| formula | symmetry | system | functional | result |
|---|---|---|---|---|
| Ag3Sn | I4/mmm | (001) surface plane, terminated by AgSn over 2 Ag and, on the other side, terminated by 2 Ag over AgSn | r2SCAN | average surface energy of the two slab faces 0.85 J/m²; average isotropic surface stress (positive = tensile) 0.8 N/m |
| C3Er2Mo2 | C2/m | (100) surface plane, terminated by Er over Mo and, on the other side, terminated by C over Er | r2SCAN | average surface energy of the two slab faces 2.51 J/m²; average isotropic surface stress (positive = tensile) -0.1 N/m |
| HgP2 | R3m | (0001) surface plane, terminated by Hg over P and, on the other side, terminated by P over P and Hg | r²SCAN+rVV10 | average surface energy of the two slab faces 0.24 J/m²; cleavage energy per unit area 29.9 meV/Å^2; ESS − EV (filled surface states) 0.59 eV; average isotropic surface stress (positive = tensile) 0.0 N/m |
| Co4Nb4Si7 | I4/mmm | (101) surface plane, terminated by Si (out of NbSi3) over Si, 2 Nb, 2 Co (out of Co2Si) and 2 Si and, on the other side, terminated by Si (out of Co2Si) over NbSi2 (out of NbSi3) and 2 Co | r2SCAN | average surface energy of the two slab faces 2.50 J/m²; average isotropic surface stress (positive = tensile) 1.9 N/m |
| O6OsSr3 | P-1 | (100) surface plane, terminated by O over 2 Sr and, on the other side, terminated by O over O and SrOs | r2SCAN | average surface energy of the two slab faces 0.93 J/m²; average isotropic surface stress (positive = tensile) 0.1 N/m |
| Ga3Ge2NbO14Sr3 | P321 | (11-20) surface plane, terminated by 2 Sr over 2 O and, on the other side, terminated by Ga over 2 O | r2SCAN | average surface energy of the two slab faces 1.38 J/m²; average isotropic surface stress (positive = tensile) -0.3 N/m |
| HgMg2Se3 | Cc | (33-1) surface plane, terminated by HgMg2Se3 over HgMg2Se3 | r²SCAN+rVV10 | average surface energy of the two slab faces 0.51 J/m²; average isotropic surface stress (positive = tensile) 0.2 N/m |
| BeCe3CrS7 | P63 | (10-10) surface plane, terminated by S over 2 Cr and, on the other side, terminated by S over S and Ce | r2SCAN | average surface energy of the two slab faces 0.90 J/m²; average isotropic surface stress (positive = tensile) 0.6 N/m |
| Sn10Y11 | I4/mmm | (110) surface plane, terminated by 2 Sn over 2 Sn and YSn2 and, on the other side, terminated by 2 Sn over YSn2 | r2SCAN | average surface energy of the two slab faces 1.02 J/m²; average isotropic surface stress (positive = tensile) 1.4 N/m |
| ScMgCo4 | F-43m | (111) surface, ending in Co over Sc and, on the other side, ending in Mg over 3 Co | r2SCAN | average surface energy of the two slab faces 1.97 J/m²; average isotropic surface stress (positive = tensile) 1.9 N/m |
| Ag3Ga2InSe6 | I-4 | (105) surface plane, terminated by Se over Ga and Se and, on the other side, terminated by AgSe over Ag | r²SCAN+rVV10 | average surface energy of the two slab faces 0.50 J/m²; average isotropic surface stress (positive = tensile) 0.3 N/m |
| Mg2Ni9Y | R-3m | (10-11) surface plane, terminated by Y over Ni and, on the other side, terminated by Ni over Mg | r2SCAN | average surface energy of the two slab faces 1.96 J/m²; average isotropic surface stress (positive = tensile) 1.5 N/m |
| Ag2O3 | Fdd2 | (100) surface, ending in half a plane of O over O and Ag | r2SCAN | average surface energy of the two slab faces 1.15 J/m²; average isotropic surface stress (positive = tensile) 0.4 N/m |
| Cu2HgSSe3Sn | Cm | (110) surface plane, terminated by half a layer of Hg over Se | r2SCAN | average surface energy of the two slab faces 0.37 J/m²; average isotropic surface stress (positive = tensile) 0.0 N/m |
| IrSnTm | P-62m | (0001) surface plane, terminated by Tm3Ir over Ir2Sn3 and, on the other side, terminated by Ir2Sn3 over Tm3Ir | r2SCAN | average surface energy of the two slab faces 1.61 J/m²; average isotropic surface stress (positive = tensile) 0.8 N/m |
| Ga3LaPd2 | P6/mmm | (10-10) surface plane, terminated by LaGa over Pd and, on the other side, terminated by Pd over 2 Ga | r2SCAN | average surface energy of the two slab faces 1.10 J/m²; average isotropic surface stress (positive = tensile) 1.2 N/m |